Calculated properties

Task: estimate the DFT-PBEsol result for the B_P defect (site 1 of 2) in hexagonal ZrP (1 in 16).
Answer: substitution energy 1.78 eV

Q: What does rev-vdW-DF2 give for the Ag_Ni defect (14-fold site) in tetragonal ScNi5Al4 [P4/mmm] (1 in 20) (remark: doubtful: it includes the strain energy of another functional's geometry)?
A: The substitution energy is 1.56 eV.

Q: What does DFT-r2SCAN give for the In_V defect in orthorhombic CaV2O5 [Pmmn] (1 in 8) (remark: not the ground state)?
A: The substitution energy is 3.54 eV.

Task: estimate the DFT-r2SCAN result for the Sb_Te defect (site 3 of 7) in monoclinic Cd7ZnSeTe7 [Cm] (1 in 21).
Answer: substitution energy 1.76 eV

Q: What does PET-OMat-S+D3(BJ) (machine-learned potential) give for As substituting for Se (next to 3 Pt) in Sn3PtS6Se2 [P3m1] (1 in 6)?
A: The substitution energy is 0.68 eV.

Q: What does optB88-vdW give for In substituting for Cu in stannite Cu2CdGeSe4 [I-42m] (1 in 8) (remark: doubtful: it includes the strain energy of another functional's geometry)?
A: The substitution energy is 0.01 eV.

Q: What does PBEsol+D3(BJ) give for the Li_Be defect in tetragonal BeCdSn2As4 [I-42m] (1 in 5) (remark: doubtful: it includes the strain energy of another functional's geometry)?
A: The substitution energy is 0.40 eV.

Task: estimate the optB88-vdW result for N substituting for Se (next to 1 Ga and 3 Ni) in Ni5GaSe8 [I-4m2] (1 in 16) (remark: doubtful: it includes the strain energy of another functional's geometry).
Answer: substitution energy 1.72 eV

Task: estimate the DFT (LDA) result for the Se_P defect in tetragonal MgZnSi2P4 [I-4] (1 in 16) (remark: doubtful: it includes the strain energy of another functional's geometry).
Answer: substitution energy 0.61 eV

Task: estimate the DFT-r2SCAN result for the Re_W defect (site 2 of 3) in orthorhombic W7Mo5 [Cmmm] (1 in 14).
Answer: substitution energy 0.06 eV

Task: estimate the DFT-PBEsol result for In substituting for Cd in MgCdHg2Te4 [P-42m] (1 in 4).
Answer: substitution energy 0.78 eV

Q: What does DFT-r2SCAN give for the Co_Rh defect in orthorhombic LaRhIn2 [Cmcm] (1 in 8)?
A: The substitution energy is 1.70 eV.

Task: estimate the rVV10 result for I substituting for S (site 4 of 4) in TaS4 [C2/c] (1 in 32).
Answer: substitution energy 0.07 eV

Task: estimate the DFT-HSE06 result for the Au_Zn defect (site 2 of 2) in monoclinic MgSnZn2O4 [Cm] (1 in 8) (remark: doubtful: it includes the strain energy of another functional's geometry).
Answer: substitution energy 2.36 eV

Q: What does SCAN+rVV10 give for the Se_Cl defect in tetragonal Rb2TiCl4Br2 [I4/mmm] (1 in 16) (remark: doubtful: it includes the strain energy of another functional's geometry)?
A: The substitution energy is 2.79 eV.

Q: What does DFT-HSE06 give for the As_Se defect in tetragonal Mg2CdHgSe4 [I-42m] (1 in 16) (remark: doubtful: it includes the strain energy of another functional's geometry)?
A: The substitution energy is 2.60 eV.

Task: estimate the BLYP+D3 result for the As_Si defect in rhombohedral RbAu3Si [R3] (1 in 7) (remark: doubtful: it includes the strain energy of another functional's geometry).
Answer: substitution energy 0.53 eV

Q: What does DFT-r2SCAN give for Hf substituting for Ti in TiNi7 [Fm-3m] (1 in 4) (remark: doubtful)?
A: The substitution energy is 0.23 eV.

Task: estimate the SevenNet-l3i5 (machine-learned potential) result for the Fe_Ni defect in cubic MgCeNi4 [F-43m] (1 in 32).
Answer: substitution energy 0.54 eV

Task: estimate the r2SCAN+rVV10 result for the Cr_Ir defect in L10 VIr (1 in 16).
Answer: substitution energy 1.38 eV

Task: estimate the r2SCAN+rVV10 result for the Ga_Al defect in tetragonal AlN [P4_2/mnm] (1 in 32).
Answer: substitution energy 2.03 eV

Task: estimate the MACE-MPA-0 (machine-learned potential) result for the Zr_Lu defect in orthorhombic LuPtAl [Pnma] (1 in 8).
Answer: substitution energy 0.50 eV

Task: estimate the DFT-r2SCAN result for the Zn_Ga defect in hexagonal LaCo3Ga2 [P6/mmm] (1 in 12).
Answer: substitution energy 0.39 eV

Q: What does DFT-PBEsol give for Cl substituting for Te in La3Te4 [I-43d] (1 in 16)?
A: The substitution energy is -0.41 eV.

Q: What does DFT-PBEsol give for Mo substituting for Al in Pt3Al [Pm-3m] (1 in 8) (remark: doubtful)?
A: The substitution energy is 1.44 eV.

Task: estimate the DFT-r2SCAN result for Fe substituting for Cu in Ru3CuAl6 [C2] (1 in 4).
Answer: substitution energy -0.26 eV

Q: What does DFT (LDA) give for As substituting for Te (site 3 of 3) in W2Mo2S5Te3 [P3m1] (1 in 9) (remark: doubtful: it includes the strain energy of another functional's geometry)?
A: The substitution energy is 0.32 eV.

Task: estimate the DFT (LDA) result for the Ga_Ni defect (next to 6 Te) in trigonal Ni2SbTe3 [P-3m1] (1 in 12) (remark: doubtful: it includes the strain energy of another functional's geometry).
Answer: substitution energy 0.52 eV

Q: What does DFT-HSE06 give for Ni substituting for Cu (site 2 of 2) in Cu2SnS3 [Cc] (1 in 12)?
A: The substitution energy is -0.15 eV.

Q: What does PET-OMat-S (machine-learned potential) give for the Bi_Se defect in alpha-GeSe [Pnma] (1 in 16) (remark: doubtful: it includes the strain energy of another functional's geometry)?
A: The substitution energy is 1.59 eV.

Task: estimate the PET-MAD-S 1.6 (machine-learned potential) result for the C_Se defect in tetragonal PdSe [P4_2/m] (1 in 16).
Answer: substitution energy 3.89 eV

Task: estimate the DFT-PBEsol result for the Ta_V defect (10-fold site) in orthorhombic VNi [Pnma] (1 in 16).
Answer: substitution energy -0.03 eV